r2SCAN meta-GGA predicts that Ge2Sn9C5 in R3m has a theoretical E_gap of 0.0 eV.
HSE06 hybrid DFT predicts that BeCd2Se2Te in P3m1 has a theoretical E_gap of 1.9 eV.
r2SCANh predicts that LiH4PCO3 in P21/c (-1.2% [010] uniaxial strain) has a theoretical E_gap of 7.4 eV.
HSE06 hybrid DFT predicts that Fe7Al in I4/mmm (biaxially strained by +1.2% in the (001) plane) has a theoretical E_gap of 0.0 eV.
DFT-LDA predicts that Bi2O2Se in I4/mmm (+2.25% [001]/[100] shear strain) has a theoretical E_gap of 0.5 eV.
GGA-PBEsol gives K2MoBr5I in I4mm a theoretical E_gap of 0.0 eV.
HSE06+D3 gives Ga3Se2S in P3m1 (+1.5% biaxial strain in the (0001) plane) a theoretical E_gap of 1.6 eV.
HSE03 predicts that Sr3CdO4 in Pm-3m has a theoretical E_gap of 1.6 eV.
HSE06 hybrid DFT gives Pd5Ag in C2/m (-2% biaxial strain in the (001) plane) a theoretical E_gap of 0.0 eV.
HSE06 hybrid DFT predicts that TaTiCo3Cu in R3m (+0.8% [0001] uniaxial strain) has a theoretical E_gap of 0.0 eV.
DD-RSH-CAM+SOC predicts that Si8H19AlCl2N2 in P21 has a theoretical E_gap of 6.2 eV.
r2SCAN+rVV10 gives Ca6CTeCl6 in P4/mmm a theoretical E_gap of 0.0 eV.
HSE06 hybrid DFT gives Sr2LaSnO in P4/mmm a theoretical E_gap of 0.0 eV.
HSE06 hybrid DFT gives PbMg2Zn2SeTe4 in Cm (lattice parameters set to HgMg2Zn2SeTe4 values) a theoretical E_gap of 1.4 eV.
HSEsol gives In3Se in Imm2 (lattice parameters set to In3Te values) a theoretical E_gap of 0.0 eV.
GGA-PBEsol predicts that ScRhSnAl4 in P4/mmm (on the lattice of ScRhGaAl4) has a theoretical E_gap of 0.0 eV.
r2SCAN meta-GGA gives Si3Ge6C in R3m a theoretical E_gap of 0.0 eV.
HSE06+D3(BJ) gives C3H3IO2 in Cmce a theoretical E_gap of 3.8 eV.
GW (G₀W₀@r2SCAN) gives rock-salt KBr in Fm-3m (-3% uniaxial strain along [111]) a theoretical E_gap of 7.3 eV. In experiments on unstrained KBr (rock-salt, Fm-3m), the band gap is 7.5 eV (approximate).
GGA-PBEsol gives ZrAgIn in P-62m a theoretical E_gap of 0.0 eV.
DFT-LDA predicts that RbKBrI in P4/mmm has a theoretical E_gap of 3.8 eV.
HSEsol gives LuCuMgAs2 in P3m1 a theoretical E_gap of 0.8 eV.
evGW@r2SCAN gives PbS in Amm2 a theoretical E_gap of 0.6 eV. When PbS (Fm-3m) is measured, the band gap is 0.41 eV (bulk).
HISS predicts that NpAsS in P4/nmm (biaxially strained by +1% in the (001) plane) has a theoretical E_gap of 0.0 eV.